Computed values

Q: What does r²SCAN+D3(BJ) give for ordered HfBr2.5Cl0.5 [Amm2]?
A: The highest Γ-point phonon frequency of the simulation cell is 280.7 cm-1.